First-principles data

With HSE06 hybrid DFT, we obtain for the (O_i + Ti_In) complex in bixbyite In2O3 (charge 0, spin 1/2, on the In site with 6 O at a mean 2.19 Å, about C1 symmetry, nucleus: In with 6 O at 2.13 to 2.25 Å, 3.03 Å from the atom with the most spin) (remark: this charge is never the stable one) a ¹¹⁵In nuclear quadrupole coupling constant of 139 MHz, an EFG asymmetry parameter η of 0.37, a site spin magnetisation (Voronoi-cell integration) of -0.003 electrons, an integrated s spin density inside the atomic PAW sphere of -0.002 electrons and a N_p↑ − N_p↓ in the atom's PAW sphere of -0.002 electrons.